Task: estimate the r²SCAN-D4/SMD//B3LYP-D4 result for Si–Ge scission in SiGe by F⁻(aq) with NH4⁺(aq) (cluster model: Si(GeH3)(OH)2-GeH3) (3 further explicit waters, etchant at 1 mol/L, its parts already together, associative path) (remark: this method missed its lab check).
Answer: G_rel of the reactant complex (RC) at 25 °C, with the infinitely separated reactants set to zero 1.1 kJ/mol, free energy of the Si–F bond-forming transition state TS1 relative to the isolated reactants at 25 °C 32.9 kJ/mol, Gibbs free energy at 25 °C of adduct intermediate Int1 referenced to the infinitely separated reactants 17.8 kJ/mol, free energy of the second transition state (Si–Ge bond breaking) relative to the isolated reactants at 25 °C 30.2 kJ/mol, Gibbs free energy of the second intermediate (bond cleaved, new group on the central atom) relative to the separated reactants at 25 °C 8.2 kJ/mol and TS3 free energy referenced to the free reactants (H transfer, 25 °C) 3.9 kJ/mol

Task: estimate the ωB97M-V/C-PCM//B3LYP-D4 result for the aqueous cleavage of the Ga-N bond of Ga(OH)2(H2O)-NHGa(OH)2(H2O) (a cluster model of GaN) by acid hydrolysis with H3O⁺ (3 further explicit waters, etchant at 1 mol/L, hydrolysis) (remark: this method missed its lab check; includes the metal's uptake of water; the metal may hold too few waters; forms with a further bridge, which can be much lower, were left out).
Answer: G_rel of the reactant complex (RC) at 25 °C, with the infinitely separated reactants set to zero -23.4 kJ/mol, ΔGTS relative to the free reactants for Ga–N bond scission at 25 °C 33.8 kJ/mol and ΔG(separated reactants → product complex) at 25 °C -51.0 kJ/mol